Simulation summary

(0001)-oriented hexagonal S1 Sb3 Zr5 surface (P63/mcm) / DFT-PBEsol / surface energy: 1.35 J/m²